Simulation summary

formula & case & functional & remark & energy of the transition state relative to the neutral dangling bond alone, H2 in the gas and a hole at the valence edge of GaN [eV] & energy of the final state relative to the neutral dangling bond alone, H2 in the gas and a hole at the valence edge of GaN [eV] \\
\hline
Ga dangling bond back-bonded to three N atoms near the SiO$_{2}$/GaN(1$\bar{1}$00) interface & 0.7 Å into the GaN from interface 2, total charge +1, reaction: Ga-H + H on an anion → bare Ga + H2 & HISS & one path at one site in one model; not checked against measurements & -3.00 & -3.35 \\